Simulation summary

1. BaLa2SnO6 in P21/c, (001) surface, 17.4 Å film: r²SCAN electron affinity (EA) 0.77 eV
2. Hf4PdCu in P4/mmm, neutral H interstitial, 54-atom cell: LDA mean density of states in a window of roughly ±0.4 eV centred on EF 0.634 states/eV per atom
3. Rb2CuAgHfTe4 in C222: PBEsol volume 32.0 Å^3/atom
4. SrLaAgSSe2 in Cmcm, As substituting for Se, 1 in 12: HSE06 computed energy gap between occupied and unoccupied states 0.000 eV
5. InAu3Sn(001) surface in Pmmn, d_slab = 9.8 Å: GAM (remark: doubtful: it includes the strain energy of another functional's geometry) surface energy 0.28 J/m^2
6. ZrTi5C6 in P4/mmm, carbon-site boron (site 3 of 4), on 1 of 24 sublattice sites: r2SCAN+D3(BJ) substitution energy 1.68 eV
7. CaMnNiP2 in I-4m2, (100) surface, 3.8 Å film: LDA work function 4.02 eV
8. Ba2TbSbO6(110) surface in Fm-3m, d_slab = 6.0 Å: r²SCAN maximum site-projected spin moment 5.843 Bohr magnetons
9. MnPt2Se6, neutral selenium-site vacancy (next to 1 Mn and 2 Pt) in a sheet, 27-atom cell, chemical potentials of the pure elements: r²SCAN defect formation enthalpy ΔHf 1.74 eV
10. Ni12AlAgCu2 in P-1: EAM (force field) volume 11.7 Å^3/atom
11. Ba2SrInGaSn2 in P1: PBEsol mean density of states in a window of roughly ±0.4 eV centred on EF 0.419 states/eV per atom, formation energy referenced to the Imm2 phases of Ba3InGaSn2 and Sr3InGaSn2 7.753 meV/atom
12. SnBiSe3 in R-3: PBEsol+D3(BJ) volume 26.7 Å^3/atom
13. γ-InSe in R3m, selenium-site beryllium (site 1 of 2), on 1 of 14 sublattice sites: DD-r2SCANH (remark: doubtful: the k-mesh, or the interpolation on it, may be too coarse) computed largest energy gap near the Fermi level 1.080 eV, computed energy gap between occupied and unoccupied states 1.080 eV [experiment: undoped InSe (rhombohedral, R3m): band gap = 1.32 eV (indirect)]
14. Y6RuO12 in R-3, neutral interstitial hydrogen, 38-atom cell, chemical potentials of the pure elements: PBEsol defect formation enthalpy ΔHf -1.30 eV
15. MgH2OCl2(100) surface in Pnma, d_slab = 13.2 Å: TPSS computed min. direct gap 5.434 eV
16. TaNb2Ge6 in C222, tantalum-site hafnium, on 1 of 4 sublattice sites: r²SCAN lattice constant a 4.986 Å, b 8.635 Å, cell length c 6.786 Å, mean dopant–neighbour distance over the 10 closest atoms 2.825 Å, ΔV_atom/V_atom 0.713 %